Computed values

According to LAK on r2SCAN geometries, an In atom (bonded to 5 O at 2.08 to 2.23 Å) in amorphous multicomponent oxide with In, Ga and Zn cations in a mole ratio of 4:2:3 (pristine, quenched model 2) (remark: such values missed their lab check, which had only other elements; a learned potential made the glass) has a ¹¹⁵In NQCC (C_Q) of -91 MHz. According to LAK on r2SCAN geometries, an In atom (bonded to 5 O; 3.87 Å from the defect) at interstitial H (charge -1; as H on metal; nearest metals Ga at 1.7 Å, Zn at 1.7 Å, Ga at 3.0 Å, In at 3.3 Å and Ga at 3.4 Å) in a-InGaZnO4 (remark: such values missed their lab check, which had only other elements; a learned potential made the glass; the structure isn't a minimum in HSE06; usually not the lowest form at this charge) has a ¹¹⁵In NQCC (C_Q) of -231 MHz. According to r²SCAN, an In atom (bonded to 6 O; 3.51 Å from the defect) at an O vacancy (charge 0; the missing O was bonded to 1 In and 2 Ga; nearest metals Ga at 1.5 Å, Ga at 1.6 Å, In at 2.7 Å, Zn at 3.3 Å and In at 3.5 Å) in amorphous multicomponent oxide with In, Ga and Zn cations in a mole ratio of 1:3:2 (remark: such values missed their lab check, which had only other elements; a learned potential made the glass) has a ¹¹⁵In NQCC (C_Q) of 94 MHz and an EFG tensor asymmetry of 0.49. At the HSE06 on r2SCAN geometries level, an In atom (bonded to 5 O at 2.10 to 2.30 Å) in amorphous In-Zn oxide (In:Zn = 1:2) (defect-free, quenched sample 1) (remark: such values missed their lab check, which had only other elements; a learned potential made the glass) shows a ¹¹⁵In NQCC (C_Q) of -264 MHz. At the HSE06 on r2SCAN geometries level, an In atom (with a share of the trapped electrons; neighbours O at 2.16, 2.19 and 2.25 Å; nearest metal In at 3.01 Å; 1.9 Å from the defect) at an O vacancy (charge 0; the missing O was bonded to 3 In; nearest metals In at 1.9 Å, In at 2.5 Å, In at 2.5 Å, In at 3.1 Å and In at 3.3 Å) in amorphous InZnO_x (In/Zn = 5/1) (remark: such values missed their lab check, which had only other elements; a learned potential made the glass; it may ionize in a larger cell) shows a ¹¹⁵In NQCC (C_Q) of -229 MHz and an EFG tensor asymmetry of 0.55. At the HSE06 on r2SCAN geometries level, an In atom (bonded to 5 O; 3.99 Å from the defect) (the higher in coupling of 2 such) at an O vacancy (charge 0; the missing O was bonded to 4 In; nearest metals In at 2.0 Å, In at 2.0 Å, In at 2.4 Å, In at 2.7 Å and In at 4.0 Å) in a-In2O3 (remark: such values missed their lab check, which had only other elements; a learned potential made the glass; it may ionize in a larger cell; the sign means little, as η is near 1) shows a ¹¹⁵In NQCC (C_Q) of -170 MHz. According to LAK on r2SCAN geometries, an In atom (bonded to 6 O; 3.96 Å from the defect) at an O vacancy (charge 0; the missing O was bonded to 1 In and 2 Ga; nearest metals Ga at 1.6 Å, Ga at 1.8 Å, In at 2.2 Å, Ga at 3.2 Å and Ga at 3.5 Å) in amorphous InGaO_x (In/Ga = 1/2) (remark: such values missed their lab check, which had only other elements; a learned potential made the glass) has a ¹¹⁵In NQCC (C_Q) of -325 MHz. At the r²SCAN level, an In atom (bonded to 5 O at 2.07 to 2.26 Å) in amorphous multicomponent oxide with In, Ga and Zn cations in a mole ratio of 2:1:2 (pristine, quenched model 2) (remark: such values missed their lab check, which had only other elements; a learned potential made the glass) shows a ¹¹⁵In NQCC (C_Q) of -224 MHz and an EFG tensor asymmetry of 0.23. At the r²SCAN level, an In atom (bonded to 6 O; 2.79 Å from the defect) at interstitial H (charge +1; as a hydroxyl; nearest metals Zn at 2.6 Å, In at 2.8 Å, Zn at 2.8 Å, In at 2.9 Å and Ga at 3.0 Å) in amorphous multicomponent oxide with In, Ga and Zn cations in a mole ratio of 5:1:3 (remark: such values missed their lab check, which had only other elements; a learned potential made the glass; includes a lasting rearrangement of the glass) shows a ¹¹⁵In NQCC (C_Q) of 250 MHz and an EFG tensor asymmetry of 0.35. According to LAK on r2SCAN geometries, an In atom (bonded to 6 O; 3.52 Å from the defect) at an O vacancy holding one H (charge -1; as H on metal; the missing O was bonded to 2 In and 1 Zn; nearest metals Zn at 1.8 Å, In at 2.1 Å, In at 2.3 Å, In at 3.3 Å and In at 3.4 Å) in amorphous In-Ga-Zn oxide (In:Ga:Zn = 2:1:3) (remark: such values missed their lab check, which had only other elements; a learned potential made the glass; metals trap two of the electrons, and in HSE06 such forms are almost never as stable as charge +1; includes a lasting rearrangement of the glass) has a ¹¹⁵In NQCC (C_Q) of -165 MHz. According to HSE06 on r2SCAN geometries, an In atom (bonded to 6 O at 2.07 to 2.43 Å) in amorphous In-Ga oxide (In:Ga = 3:1) (defect-free, quenched sample 2) (remark: such values missed their lab check, which had only other elements; a learned potential made the glass; the sign means little, as η is near 1) has a ¹¹⁵In NQCC (C_Q) of -191 MHz. According to HSE06 on r2SCAN geometries, an In atom (bonded to 5 O; to 6 O without the defect; 2.47 Å from the defect) at an O vacancy holding one H (charge +1; as H on metal; the missing O was bonded to 2 In, 1 Ga and 1 Zn; nearest metals Ga at 1.9 Å, In at 2.4 Å, In at 2.5 Å, Zn at 2.6 Å and In at 3.4 Å) in amorphous multicomponent oxide with In, Ga and Zn cations in a mole ratio of 3:1:1 (remark: such values missed their lab check, which had only other elements; a learned potential made the glass) has a ¹¹⁵In NQCC (C_Q) of 146 MHz.